threefold-coordinated Si with two O and one Ge neighbours near the SiO<sub>2</sub>/Ge(001) interface, 1.1 Å into the amorphous SiO2 from interface 2 / HSE (remark: one site in one model; one charge is only metastable; a nearby site is lower; a lower state of another sort isn't counted; this method missed its lab check) / vertical charge transition level above the Ge VBM (charge -1 → 0): 0.46 eV / reorganization energy in the final charge state, q = -1 → 0: 0.47 eV / mass-weighted atomic displacement on charge capture or emission, ΔQ (0/-1): 4.0 amu^½ Å